Within optB88-vdW//rev-vdW-DF2, adsorbed H2 on Si-terminated NiSi2(111) carrying 7.8 pre-adsorbed H per nm² (periodic surface cell of 1.15 square nanometres) (remark: the same calculation in rev-vdW-DF2 missed its lab check on clean surfaces) is found to have an adsorption energy ΔE_ads (exothermic negative) of -0.06 eV and a shift in adsorption energy vs. the clean surface (positive if weaker) of 0.01 eV. Within HSE06//r²SCAN+rVV10, a MoS2 monolayer with an H adatom density of 2.9 nm⁻² (in-plane supercell area: 1.40 nm2) (remark: a rebuilt layer, which a real surface needn't reach) is found to have a vacuum level shift relative to the unmodified surface, referenced to the electrostatic potential deep in the slab of -0.44 eV. Within rev-vdW-DF2, atomic I adsorbed on Ni/Si-terminated NiSi(111) precovered with 1.9 dmap per nm² (1.54 nm² cell, dmap: 1-dimethylamino-2-propoxide) (remark: the layer has a lower arrangement that the search missed) is found to have a shortest interfacial I–Si bond, adsorbate I to surface Si of 2.57 Å. Within PBEsol on r²SCAN geometries, substitutional Ni on the Al site (NiAl) in niobium trialuminide (I4/mmm) (lowest-energy inequivalent site) (remark: not checked against measurements) is found to have a dissolution energy of Ni with elemental bulk Ni and Al as reference states of 0.37 eV.